* CoNiPd [P3m1, #156]: WC mean density of states in a window of roughly ±0.4 eV centred on E_F 1.190 states/eV per atom, spin polarization near the Fermi level -64.65 %, largest local magnetic moment (spin contribution) 1.841 Bohr magnetons
* GaInS2, sheet, bilayer, one layer rotated by 180°, S directly above In: PBE+D3(BJ) binding energy per unit area between the two layers 0.285 J/m2